First-principles data

Task: estimate the DFT-PBEsol result for CsAgAu2Se2 (P-1).
Answer: energy relative to the C2/m order with 67% unlike pairs 0.009 meV/atom